Computed values

r2SCAN+rVV10 gives the 180° polarization domain wall on the (010) plane of orthorhombic HfO2 (space group No. 29, Pca2_1) (with the tetragonal pattern reversed and the polar layers in register, which is locally Pbca) (remark: not checked against measurements) a wall energy of -38.5 mJ/m², a barrier for the whole wall to move one step (with oxygen crossing the cation plane) of 235.3 mJ/m², a change in polarization across the wall (with oxygen crossing the cation plane) of 136.1 μC/cm² and an expansion across the wall of -3 pm.

HSE06 on r2SCAN+rVV10 geometries gives the 180° ferroelectric domain wall on (110) in tetragonal KNbO3 (εxx = εyy = -1%, polar axis along z) (remark: not checked against measurements) a wall energy of 19.2 mJ/m².